DFT results

Within PW91, Sc2InN3 (P-3m1, trigonal) (remark: doubtful: it includes the strain energy of another functional's geometry) is found to have a formation energy per atom of -1.18 eV per atom.

PbSiCSn (R3m, rhombohedral) (in the GeSiCSn lattice) was studied in LAK, where its DOS near E_F (about ±0.2 eV) equals 0.261 states/eV per atom.